First-principles data

## CH2CHCHCH on Mo(110)
rev-vdW-DF2 results
shortest interfacial C–Mo bond, adsorbate C to surface Mo: 2.19 angstrom
shortest interfacial H–Mo bond, adsorbate H to surface Mo: 2.06 angstrom
max. C-H bond length (adsorbate): 1.15 angstrom
longest carbon-carbon bond length in the adsorbate: 1.51 angstrom